When the Bi_Mo defect in WMoS2Te2 in R3m (substitution level 1/4) is calculated with rVV10, the energy of substitution is 3.76 eV.

When HgGe2S2 in R-3m is calculated with mBEEF (remark: doubtful: it relaxed to a cell whose proportions differ from the given one's by over 8%), the theoretical largest energy gap near the Fermi level is 0.821 eV and the theoretical gap between the highest occupied and lowest unoccupied levels is 0.821 eV.

We ran hybrid DFT (HSE06) on a neutral N vacancy (next to 2 Mg, 3 Sc and 1 Ta) in MgSc2TaN4 in P2/m (32-atom cell, from the pure elements) (remark: doubtful: it includes the strain energy of another functional's geometry) and found that its formation energy is 3.84 eV.

When V8Ir in I4/mmm is calculated with DFT (r2SCAN), the theoretical band-gap energy is 0.00 eV.

We ran DFT (r2SCAN) on La2AgCu in P4/mmm and found that its formation energy is -0.19 eV atom⁻¹.

When Mn2Fe4CoPd5 in Pmm2 is calculated with HSE03 (remark: not the ground state), the density of states within about 0.4 eV of the Fermi energy is 0.383 states/eV per atom, the spin polarization near EF is -47.15 % and the largest local spin magnetic moment μ_spin is 4.276 μB.

We ran hybrid DFT (HSE06) on a slab model of the (100) surface of MgPtIn (approximately 14 Å thick, with Ga on the outermost In sites) and found that its density of states within about 0.2 eV of the Fermi energy is 0.188 states/eV per atom.

When the neutral V_S defect (site 4 of 5) in a sheet of Mo3S5Te (calculated in a cell of 27 atoms) is calculated with hybrid DFT (HSE06), the theoretical largest energy gap near the Fermi level is 1.612 eV and the theoretical gap between the highest occupied and lowest unoccupied levels is 1.612 eV.

We ran r²SCAN+SOC on the (001) surface of PdBiAs in P213 (12.7 Å film) (remark: doubtful: it includes the strain energy of another functional's geometry) and found that its surface energy per unit area is 0.59 J/m².

We ran DFT-PBEsol on the (11-20) surface plane of Au2SnSb in R3m (4.1-Å-thick slab) and found that its density of states within about 0.2 eV of the Fermi energy is 0.480 states/eV per atom.

When the (110) surface of NbP2 in C2/m (12.0 Å film) is calculated with DFT-PBEsol, the surface energy per unit area is 1.77 J/m².

When the neutral V_Pd defect in AuCu3-type YPd3 (calculated in a cell of 32 atoms) is calculated with DFT-PBEsol, the density of states within about 0.4 eV of the Fermi energy is 0.574 states/eV per atom.